First-principles data

ordered Hf₀.₅Zr₀.₅O₂ (space group Pc), complex formed by a tantalum-on-hafnium substitution and an oxygen vacancy (Ta_Hf–V_O), polar orthorhombic phase, Hf and Zr in alternate (001) planes, charge +3, on the O site with 2 Hf at 2.13 to 2.25 Å and 2 Zr at 2.13 to 2.26 Å, atom: Ta with 6 O at 1.90 to 2.18 Å, part of the defect by HSE06 ΔSCF on r2SCAN geometries (remark: such values missed their lab check, which had only other elements; the frozen core may make Ta's shifts 10 to 20% too large) => Ta 4f core-level shift with respect to Ta_Hf in the +1 charge state -0.03 eV